| Compound | Space group | System | Method | Remark | Result |
|---|---|---|---|---|---|
| alpha-aluminum(III) oxide | - | nitrogen–chlorine complex (NO–ClO), charge +1, spin 1/2, about C1 symmetry, nucleus: N with 4 Al at 1.91 to 2.02 Å, part of the defect and with the most spin | PBEsol on HSE06 geometries | - | ¹⁴N Fermi contact hyperfine constant 17.9 MHz; dipolar hyperfine coupling T of ¹⁴N (A∥ = A_iso + 2T) 35.0 MHz; ¹⁴N NQCC 5.23 MHz; spin-up minus spin-down electron count in the atom's Voronoi cell 0.738 electrons |
| bare Al(111) | - | ordered monolayer of the phosphonic acid C10H6F17O3P (R-PO(OH)2 → RPO3H* + ½ H2, R = 1H,1H,2H,2H-perfluorodecyl), 2.9 molecules per nm², 1 per cell | r2SCAN+rVV10 on rev-vdW-DF2 geometries | not checked against measurements; a thicker slab binds a little more weakly | monolayer formation energy per molecule from the uncoated substrate and the vapor (negative values favorable) -3.24 eV |
| amorphous In-Ga-Zn-O (In:Ga:Zn = 1:2:1) | - | O atom (bonded to 1 In, 1 Ga and 1 Zn; 3.72 Å from the defect) at interstitial H (charge -1; as H on metal; nearest metals Ga at 1.7 Å, In at 2.1 Å, Zn at 3.5 Å, Ga at 3.6 Å and Ga at 3.8 Å) | r2SCAN | such values missed their lab check; a learned potential made the glass; usually not the lowest form at this charge; includes a lasting rearrangement of the glass | ¹⁷O NMR quadrupolar coupling parameter C_Q 3.72 MHz; quadrupolar asymmetry parameter ηQ 0.66 |
| bare (0001)-oriented Ru | - | band of the rock of CH3 bonded to N (mixed with the antisymmetric N-C stretch of CH3 bonded to N; the 2nd highest in wavenumber of 3 such; 6 modes per cell) at the reacting site after the step Ti(NMe2)4 → Ti(NMe2)3* + NMe2*, 1.0 nm² cell | PBEsol | such values missed their lab check in r2SCAN+rVV10; the product may have lower forms | intensity-weighted mean harmonic frequency 1098 cm-1 |
| amorphous In-Ga-Zn-O (In:Ga:Zn = 1:3:2) | - | O atom (bonded to 1 In, 1 Ga and 2 Zn; 3.38 Å from the defect) at an O vacancy holding one H (charge +1; as H on metal; the missing O was bonded to 2 In, 1 Ga and 1 Zn; nearest metals In at 2.0 Å, Zn at 2.1 Å, In at 2.4 Å, Ga at 3.0 Å and Ga at 3.3 Å) | LAK on r2SCAN geometries | such values missed their lab check; a learned potential made the glass | ¹⁷O NMR quadrupolar coupling parameter C_Q 3.20 MHz |
| zinc blende AlN co-doped with 12.5% In and 12.5% Gd on the cation sites | - | stress-free, one quasi-random Al36In6Gd6N48 cell | PBEsol | not checked against measurements | lattice constant a 4.561 Å |
| Sr/W co-substituted Pca2₁ Hf0.5Zr0.5O2 (Sr on 3.12% of cation sites, W on 3.12% of cation sites) | - | stress-free, one quasi-random Hf15Zr15SrWO64 cell | PBEsol | not checked against measurements | VRH bulk modulus 197 GPa; GH 101 GPa |
| gaseous Mo(NtBu)2Cl | - | name: bis(tert-butylimido)chloromolybdenum | binary-encounter-Bethe (BEB) theory on G0W0 levels//ωB97X-D3(BJ) | not checked against measurements | maximum total ionisation cross section by electron impact 36.5 Å²; electron energy at the ionization cross section maximum 72 eV |
| ditantalum silicide | I4/mcm | free-standing (101) slab, 0.78 nm thick,, 12 atomic layers, both faces Ta-terminated and cut 0.34 Å above the next Si layer | PBEsol on rescaled r2SCAN geometries | - | density of states at the Fermi level 0.879 states/(eV atom) |
| the reactant complex of the gas-phase ligand exchange WOF4 + SiH2I2 → WOF3I + SiH2FI | - | singlet | ωB97X-D3(BJ) | - | scissile W–F bond distance 1.87 Å; W-F Mayer bond order (bond broken by the reaction) 0.94; scissile Si–I bond distance 2.44 Å; Si-I Mayer bond order (bond broken by the reaction) 1.04; r(W–I) for the bond made in the reaction 3.15 Å; bond order (Mayer) of the W–I bond formed on going from reactants to products 0.25 |
| RhSi | Pnma | V on Si's site, rich limits set by the pure elements or spontaneous vacancies, ignoring other compounds | optB86b-vdW on r2SCAN geometries | not checked against measurements | V impurity formation energy in the Rh-rich limit, referenced to bulk V 0.51 eV; V impurity formation energy in the Si-rich limit, referenced to bulk V 2.08 eV |
| MgSiO3 in the amorphous state | - | reaction Si-O + HBr → Si-Br + H-O of one molecule with one Si-O bond, at one 1.61 Å bond picked as typical, with the attacked Si bonded to 4 O, and the leaving O to 1 Si and 2 Mg at angles of 112° and 125° to the bond | r2SCAN+rVV10 | this method missed its lab check on reaction energies; a learned potential made the glass; other bonds change too; the search is unsure in glasses with a metal; the molecule splits at another bond first; counted from a lower form of the glass | G(products) − G(reactants) at 25 °C with each gas at 1 bar 1.91 eV; G(products) − G(reactants) at 400 °C with each gas at 1 bar 2.51 eV; G(products) − G(reactants) at 900 °C with each gas at 1 bar 3.27 eV |
| nickel monosilicide | Pnma | vacancy-assisted antimony migration, on Si's site, paired with a vacancy of Si, axes b < a < c | optB86b-vdW on r2SCAN geometries | the same calculation in r2SCAN missed its lab check; an upper bound | Q at fixed vacancy concentration 0.99 eV |
| α-NbO2 | I41/a | interstitial Na, with the pure elements as reservoirs | HSE06 | a lower state may be missing; not checked against measurements | formation energy (EF = Eg/2) 1.67 eV; most stable charge state with the Fermi level at midgap 1 e; formation energy at the VBM for charge state +1 0.92 eV; formation energy at the VBM for charge state 0 2.15 eV |
| gaseous CoOCl2 | - | - | ωB97X-D3(BJ) | - | permanent dipole moment 0.39 D |
| CHCCHCC* dissociation into CHCCHC* and C* on Ir(100) | - | - | rev-vdW-DF2 | this method missed its lab check | activation barrier relative to the adsorbed reactant 1.21 eV |